[harmonic transition-state theory on optB88-vdW//rev-vdW-DF2] Mo(NH)Cl3* → Mo(HCl)NCl2* on the Mo/N-terminated β-Mo2N(001) surface (remark: the same calculation in rev-vdW-DF2 missed its lab check on barriers; a bond is so stretched that an adsorbate may be little more than its pieces; no saddle was found on the path): log10 of the reverse rate coefficient in s⁻¹ at 300 °C = 12.6
[RPBE//rev-vdW-DF2] C2H5(ads) → C2H4(ads) + H(ads) on the Mo(111) surface (remark: not checked against measurements): surface reaction energy ΔE, each adsorbate in its own cell = -0.29 eV
[r2SCAN+rVV10] extra Mo atom at an in-layer interstitial site of free-standing ML 2H-MoS2 at 2% tensile biaxial strain: favoured charge state q for E_F in the middle of the gap = 0.00 e
[r2SCAN-D4//ωB97X-D3(BJ)] the gas-phase dissociative ionization e⁻ + SbEt3 → SbEt2⁺ + C2H5 + 2 e⁻ (remark: not checked against measurements): thermochemical threshold at 0 K = 9.40 eV
[LAK on r2SCAN geometries] low-density amorphous InGaZnO4 (4.75 g/cm³), O atom (bonded to 1 In, 1 Ga and 1 Zn; 3.92 Å from the defect) (the lower in coupling of 2 such) at interstitial H (charge +1; as a hydroxyl; nearest metals Zn at 2.5 Å, Ga at 2.6 Å, Zn at 2.6 Å, In at 2.6 Å and In at 2.8 Å) (remark: such values missed their lab check; a learned potential made the glass): ¹⁷O NMR quadrupolar coupling parameter C_Q = 3.65 MHz
[HSE] 4H-silicon carbide in P63mc, point defect Fe_Si, lowest-energy structure taken separately for each charge (remark: not checked against measurements): relaxation volume ΔV_rel of the -1 charge state, Fermi energy at the valence band edge = 4.7 Å^3, relaxation volume in charge state -1 with the Fermi level at the conduction band minimum = 4.4 Å^3, ∂E^f/∂ε_biax, (001) plane, tensile ε > 0, q = -1, E_F = VBM = -92 meV/%, strain sensitivity of the charged-state formation energy at the VBM, q = -1, uniaxial tensile stress along [100], signed per unit tensile strain = -36 meV/%
[GGA-PBEsol] AlN (wurtzite), Ca content 8.33% and Si content 8.33% of cation sites, (0001) thin film under +3% biaxial strain, one quasirandom Al40Ca4Si4N48 supercell (remark: the same calculation in HSE06 missed its lab check): calculated electronic band gap (counting any defect levels) = 2.72 eV
[rev-vdW-DF2//r2SCAN+rVV10] initially bare monoclinic HfO2(-111), after replacing 10.7 O per nm² by S, reaction O(surface) + 1/2 S2(g) → S(surface) + 1/2 O2(g), 1.31 nm² cell (remark: not checked against measurements; a rebuilt layer, which a real surface needn't reach): average ΔE of reaction over the coverage range from zero to the present coverage = 2.18 eV